SevenNet-0 (machine-learned potential) predicts that monoclinic MnTiO₄ (P2₁/c) (remark: without LO-TO splitting) has a highest Γ-point phonon frequency of 691 cm-1. PBEsol predicts that orthorhombic Al₆Ag₅ (Immm) (remark: without LO-TO splitting) has a highest Γ-point phonon frequency of 284 cm-1. SevenNet-0 (machine-learned potential) gives hexagonal URb₂F₆ (P-62m) (remark: without LO-TO splitting) a highest Γ-point phonon frequency of 415 cm-1. PBEsol gives K2ZrTaN6 (Fm-3m) (remark: without LO-TO splitting) a highest Γ-point phonon frequency of 795 cm-1.